Calculated properties

According to GGA-PBEsol, the open step along [11-2] on the (111) surface of CoSi2 (fluorite structure, unreconstructed, terrace ending in a whole Si-Co-Si layer, one layer high, from the vicinal (132) surface with terraces 7.5 Å wide, second lowest-energy edge termination in PBEsol at midway chemical potentials, whose least coordinated atom is Si with 5 neighbours, stoichiometric, for the Co atom with 6 neighbours within 2.76 Å) has an outward displacement from the bulk position normal to the vicinal surface of 0.02 angstrom, an average change from bulk in the lengths of bonds to neighboring atoms of -0.3 % and a mean energy of the filled d states (E_F set to zero) of -1.95 eV.
At the r²SCAN level, the (11-20) surface of Al2O3 (R-3c) (corundum-type structure, 16.6 Å slab, relaxed in the 1×1 cell, cut between atomic planes 0.54 Å apart, with O outermost on both sides, for the Al atom 0.89 Å below the outermost atom) shows an atomic displacement along the outward surface normal from the bulk-truncated position of 0.03 angstrom, a magnitude of the lateral shift from the unrelaxed bulk position of 0.20 angstrom, a net Bader charge of 2.49 e and a nearest Al–O separation of 1.725 angstrom.
According to GGA-PBEsol, the step along [011] on the Al-ended (100) surface of NiAl (Pm-3m) (unreconstructed, one layer high, from the vicinal (2 -1 1) surface with terraces 4.0 Å wide, lowest-energy edge termination in PBEsol at midway chemical potentials, whose least coordinated atom is Al with 6 neighbours, stoichiometric, for the Ni atom with 13 neighbours within 2.98 Å) has an outward displacement from the bulk position normal to the vicinal surface of 0.00 angstrom, an average change from bulk in the lengths of bonds to neighboring atoms of -0.1 % and a mean energy of the filled d states (E_F set to zero) of -2.37 eV.
At the GGA-PBEsol level, the [11̄0] step on the (110) surface of Ta (Im3̄m, cubic) (stepped (9 9 2̄) face without reconstruction, monolayer steps, 14.8 Å terrace width, 7-coordinate Ta atom counting bonds up to 3.41 Å) shows an outward displacement from the bulk position normal to the vicinal surface of -0.30 angstrom, an average change from bulk in the lengths of bonds to neighboring atoms of -4.6 % and a mean energy of the filled d states (E_F set to zero) of -1.44 eV.
At the GGA-PBEsol level, the [011] step on the (100) surface of Cu (Fm3̄m, cubic) (stepped (11 1̄ 1) face without reconstruction, monolayer steps, 13.9 Å terrace width, 7-coordinate Cu atom counting bonds up to 3.03 Å) shows an outward displacement from the bulk position normal to the vicinal surface of -0.12 angstrom, an average change from bulk in the lengths of bonds to neighboring atoms of -1.8 % and a mean energy of the filled d states (E_F set to zero) of -2.41 eV.
According to r²SCAN, the (100) facet of WSi₂ (I4/mmm, tetragonal) (C11b-structured slab, 16.1 Å thick, geometry optimized in a 1×1 cell, split between planes separated by 1.61 Å, both faces ending in tungsten and silicon, tungsten atom 0.48 Å inward from the outermost atom) has an atomic displacement along the outward surface normal from the bulk-truncated position of -0.14 angstrom, a magnitude of the lateral shift from the unrelaxed bulk position of 0.02 angstrom, a net Bader charge of 0.18 e and a nearest W–Si separation of 2.514 angstrom.
According to GGA-PBEsol, a kink in the A step (close-packed, with a square microfacet) on the (111) surface of Rh (Fm-3m) (unreconstructed, from the vicinal (9 7 13) surface with kinks 6.7 Å apart and terraces 8.9 Å wide, mean over the Rh atoms with 10 neighbours within 3.20 Å) has an outward displacement from the bulk position normal to the vicinal surface of 0.04 angstrom, an average change from bulk in the lengths of bonds to neighboring atoms of -0.1 % and a mean energy of the filled d states (E_F set to zero) of -2.69 eV.
At the GGA-PBEsol level, the step along [011] on the (100) surface of Al (Fm-3m) (unreconstructed, one layer high, from the vicinal (5 -1 1) surface with terraces 7.1 Å wide, for the Al atom with 7 neighbours within 3.41 Å) shows an outward displacement from the bulk position normal to the vicinal surface of -0.06 angstrom and an average change from bulk in the lengths of bonds to neighboring atoms of -0.9 %.
According to GGA-PBEsol, the [0001] step on the (101̄0) surface of Ru (P6₃/mmc, hexagonal) (11-fold coordinated Ru atom (cutoff 3.15 Å) on the unreconstructed (61̄5̄0) vicinal surface, monolayer-high steps, 14.8 Å wide terraces with closely spaced top two planes, edge termination second lowest in PBEsol energy, with 5-fold coordinated Ru as its least coordinated atom) has an outward displacement from the bulk position normal to the vicinal surface of 0.00 angstrom, an average change from bulk in the lengths of bonds to neighboring atoms of -0.1 % and a mean energy of the filled d states (E_F set to zero) of -3.15 eV.
At the GGA-PBEsol level, the open [11̄00] step on the (0001) surface of Co (P6₃/mmc, hexagonal) (unreconstructed monolayer-high steps modeled by a (1 1 2̄ 10) vicinal slab with 6.1 Å terraces, mean value for the two steps that alternate, site-averaged over Co having 9 neighbors within a radius of 2.92 Å) shows an outward displacement from the bulk position normal to the vicinal surface of -0.05 angstrom, an average change from bulk in the lengths of bonds to neighboring atoms of -1.1 %, a mean energy of the filled d states (E_F set to zero) of -2.06 eV and a local magnetic moment of 1.69 μB.
At the r²SCAN level, the (110) facet of NiSi₂ (Fm3̄m, cubic) (fluorite-type structure, 17.1 Å slab, relaxed in the 1×1 cell, cut between atomic planes 1.90 Å apart, with Ni and Si outermost on both sides, for the outermost Si atom) shows an atomic displacement along the outward surface normal from the bulk-truncated position of 0.01 angstrom, a magnitude of the lateral shift from the unrelaxed bulk position of 0.09 angstrom, a net Bader charge of 0.24 e and a nearest Si–Ni separation of 2.384 angstrom.
At the r²SCAN level, the (1̄11) facet of Ga₂O₃ (C2/m, monoclinic) (β-gallia-type structure, axes b < c < a, β = 104°, 16.1 Å slab, relaxed in the 1×1 cell, cut between atomic planes 0.30 Å apart, with O outermost on both sides, for the O atom 0.99 Å below the outermost atom) shows an atomic displacement along the outward surface normal from the bulk-truncated position of -0.07 angstrom, a magnitude of the lateral shift from the unrelaxed bulk position of 0.10 angstrom, a net Bader charge of -1.27 e and a nearest O–Ga separation of 1.898 angstrom.
At the GGA-PBEsol level, the step along the [011̄] direction, of the type produced by an offcut toward (111), on the (211)-oriented surface of Mo (Im3̄m, cubic) (stepped (855) face without reconstruction, monolayer steps, 11.7 Å terrace width, 10-coordinate Mo atom counting bonds up to 3.25 Å) shows an outward displacement from the bulk position normal to the vicinal surface of -0.07 angstrom, an average change from bulk in the lengths of bonds to neighboring atoms of -1.6 % and a mean energy of the filled d states (E_F set to zero) of -2.52 eV.
According to GGA-PBEsol, the [112̄]-oriented open step on the nitrogen-terminated (111) face of TiN (Fm3̄m, cubic) (unreconstructed, one layer high, from the vicinal (153) surface with terraces 4.5 Å wide, lowest-energy edge termination in PBEsol at midway chemical potentials, whose least coordinated atom is N with 3 neighbours, with 1 fewer N atom per period than the crystal and its terraces would have, for the Ti atom with 4 neighbours within 2.53 Å) has an outward displacement from the bulk position normal to the vicinal surface of -0.21 angstrom, an average change from bulk in the lengths of bonds to neighboring atoms of -6.9 % and a mean energy of the filled d states (E_F set to zero) of -3.58 eV.
According to GGA-PBEsol, the step along [010] on the Al-ended (100) surface of RuAl (Pm-3m) (unreconstructed, one layer high, from the vicinal (401) surface with terraces 11.9 Å wide, lowest-energy edge termination in PBEsol at midway chemical potentials, whose least coordinated atom is Al with 6 neighbours, with 0.5 more Al atoms per period than the crystal and its terraces would have, for the Al atom with 6 neighbours within 3.09 Å) has an outward displacement from the bulk position normal to the vicinal surface of -0.14 angstrom and an average change from bulk in the lengths of bonds to neighboring atoms of -2.0 %.
At the r²SCAN level, the (110) facet of InP (F4̄3m, cubic) (18.8 Å thick slab, relaxed (1×1) surface cell, cleaved between planes 2.09 Å apart, both surfaces terminated by In and P, In atom 2.22 Å below the topmost atom) shows an atomic displacement along the outward surface normal from the bulk-truncated position of 0.09 angstrom, a magnitude of the lateral shift from the unrelaxed bulk position of 0.01 angstrom, a net Bader charge of 0.92 e and a nearest In–P separation of 2.564 angstrom.